DFT results

Task: estimate the PBE0 result for Ba4Zr3HfO12 [P4/mmm].
Answer: computed band gap 5.49 eV

Task: estimate the r²SCAN+rVV10 result for a 2D sheet of ReWO₆.
Answer: computed band gap 0.00 eV

Q: What does HSE give for GaAlAsSb [Pmm2]?
A: The computed band gap is 0.87 eV.

Task: estimate the GW (G0W0@PBEsol) result for trigonal ordered W₀.₅Mo₀.₅S₁.₅Se₀.₅ [P3m1] (+2% biaxial strain in the (0001) plane).
Answer: computed band gap 1.08 eV